Calculated properties

| Compound | Symmetry | Case | Theory | Remark | Result | experiment |
|---|---|---|---|---|---|---|
| K3RbGe2As4 | #8 | - | PET-MAD-S 1.6 (machine-learned potential) | - | atomic volume 31.8 Å³/atom | - |
| Sn2Ge2SSe3 | #6 | - | rVV10 | without LO-TO splitting | top zone-centre optical mode 231 cm^-1 | - |
| Cd8S6SeTe | R3m | -1% uniaxial strain along [0001] | HSE06 | - | atomic volume 26.9 Å³/atom | - |
| In5Al3Sb8 | #160 | - | PBEsol | - | bulk modulus B0 46 GPa | - |
| Ti2CGe | #160 | - | HSE06 | - | calculated Eg 0.00 eV | Ti2CGe (P63/mmc): band gap = 0 eV (a metal, no gap) |
| Ti2V2C3N | Cmmm | - | PBEsol | - | wavenumber of the lowest-lying optical phonon at the Brillouin zone centre (negative if imaginary) 189.7 cm^-1 | - |
| Mg3Co2Cu | #65 | - | PBEsol | without LO-TO splitting | top zone-centre optical mode 336 cm^-1 | - |
| K3Cu3Sb2 | #166 | - | PBEsol | doubtful | reciprocal of the direction-averaged inverse hole effective mass 0.592 m₀ | - |
| Ca3Mg2Al | P4/mmm | - | PET-MAD-S 1.6 (machine-learned potential) | - | C44 33.54 GPa; Voigt-Reuss-Hill Poisson ratio ν_VRH 0.245; aggregate compressional wave velocity VP 5.332 km s⁻¹; polycrystalline transverse sound velocity 3.100 km s⁻¹; θD^el 331.1 K | - |
| WNi6Zn | #123 | -1% biaxial strain in the (001) plane | PBEsol | - | density of states within about 0.2 eV of the Fermi energy 0.260 states/eV per atom; elastic strain energy 2.328 meV per atom; average in-plane stress (σxx + σyy)/2 (tensile > 0) -3.375 GPa | - |
| CsCdTlCl6 | #149 | - | HSE06 | - | calculated direct band gap 3.480 eV | - |
| F | #166 | at 6 GPa | rVV10 | - | atomic volume 10.7 Å³/atom | - |
| HfSn2S4Se2 | #8 | -1.2% biaxial strain in the (001) plane | optB88-vdW | - | calculated direct band gap 0.783 eV | - |
| Sr2MnSnO6 | I4/m | +1.2% biaxial strain in the (001) plane | r²SCAN | - | calculated Eg 1.06 eV | - |
| Pt4Cu | #139 | - | r²SCAN | - | density of states within about 0.2 eV of the Fermi energy 1.473 states/eV per atom | - |
| kesterite Cu2CdGeS4 | - | - | r²SCAN | - | electron effective mass 0.14 m₀ | - |